Computed values

- Mn3Co2Te6 in R-3: TM (remark: doubtful: it includes the strain energy of another functional's geometry) alloy formation enthalpy from the R-3 parent compounds Co5Te6 and Mn5Te6 10.19 meV/atom